## VFe9Co2Si4 (#65)
r²SCAN results
relative increase in magnetic moments upon 1% volume expansion: 2.36 %